DFT results

crystal, space group, functional, result
CaAgGa2Al, I-4m2, r2SCAN, interband ε2 (3 eV) 15; interband ε2 (5 eV) 5.8
W2NiB2, Immm, r2SCAN, interband ε2 (3 eV) 15; interband ε2 (5 eV) 13
hexagonal Al₂MnSi, "P6₃/mmc, #194", r2SCAN, interband ε2 (3 eV) 12; interband ε2 (5 eV) 24
tetragonal Al₄Ca₂GaZn₃, "P-4m2, #115", r2SCAN, interband ε2 (0.5 eV) 27; interband ε2 (0.75 eV) 20; interband ε2 (1 eV) 19; interband ε2 (1.25 eV) 15; interband ε2 (1.5 eV) 20; interband ε2 (2 eV) 27
hexagonal Sn₃TeZr₅, "P6₃/mcm, #193", r2SCAN, interband ε2 (0.5 eV) 66; interband ε2 (0.75 eV) 54; interband ε2 (1 eV) 36; interband ε2 (1.25 eV) 26; interband ε2 (1.5 eV) 20; interband ε2 (2 eV) 16
trigonal AgBr₉Cs₃Tl₂, "P-3m1, #164", r2SCAN+rVV10, interband ε2 (0.5 eV) 0.01; interband ε2 (0.75 eV) 2.5; interband ε2 (1 eV) 3.9; interband ε2 (1.25 eV) 2.7; interband ε2 (1.5 eV) 3.3; interband ε2 (2 eV) 4.8
monoclinic Ba₄Bi₃O₁₂Sr, "C2/m, #12", r2SCAN, interband ε2 (3 eV) 1.5; interband ε2 (5 eV) 1.1
HT-PdSbYb, -, r2SCAN, interband ε2 (3 eV) 12; interband ε2 (5 eV) 7.7
trigonal Hf₂Rh₃Zn, "P-3m1, #164", r2SCAN, interband ε2 (0.5 eV) 52; interband ε2 (0.75 eV) 31; interband ε2 (1 eV) 26; interband ε2 (1.25 eV) 20; interband ε2 (1.5 eV) 18; interband ε2 (2 eV) 12
orthorhombic CoFe, "Cmmm, #65", r2SCAN, interband ε2 (0.5 eV) 29; interband ε2 (0.75 eV) 18; interband ε2 (1 eV) 16; interband ε2 (1.25 eV) 14; interband ε2 (1.5 eV) 15; interband ε2 (2 eV) 16
tetragonal InMg₂Zn, "P4/mmm, #123", r2SCAN, interband ε2 (0.5 eV) 29; interband ε2 (0.75 eV) 12; interband ε2 (1 eV) 11; interband ε2 (1.25 eV) 33; interband ε2 (1.5 eV) 17; interband ε2 (2 eV) 22
triclinic MgNiZn₃, "P1, #1", r2SCAN, interband ε2 (3 eV) 16; interband ε2 (5 eV) 5.3